{"compound": "clean Si(001)-2×1", "system": "reaction SiH3CH3(g) → SiH2CH3* + H* (dissociative adsorption; SiH2CH3 goes to the As atom and H to the Si atom) at the two atoms of one dimer (bare Si and bare As), 2.36 nm² cell", "method": "r2SCAN+rVV10", "length of the new Si-As bond in the product [Å]": 2.38, "length of the new H-Si bond in the product [Å]": 1.49}